First-principles data

Compound & Space group & System & Functional & Local spin population from Voronoi analysis [electrons] \\
\hline
diamond cubic silicon & #227 & nearest-neighbor $\mathrm{B_{Si}}$–$\mathrm{Fe_{i}}$ pair, charge 0, spin 3/2, about C3v symmetry, nucleus: Fe with 1 B at 2.26 Å and 9 Si at 2.40 to 2.81 Å, part of the defect and with the most spin & PBEsol on HSE06 geometries & 2.139 \\